Within r²SCAN with semicore states, a Ga atom (bonded to 4 O at 1.83 to 1.90 Å) (the 4th highest in coupling of 4 such) in low-density a-InGaZnO₄ model with ρ = 5.53 g·cm⁻³ (pristine, quenched model 2) (remark: such values missed their lab check; a learned potential made the glass) is found to have a C_Q(⁷¹Ga) of -19.4 MHz.